DFT results

Q: What does GGA-PBEsol give for a sheet of MgZnSn6O8?
A: The enthalpy of mixing from the two-dimensional end members MgSn3O4 and ZnSn3O4 of the same structure type is 0.297 meV/atom.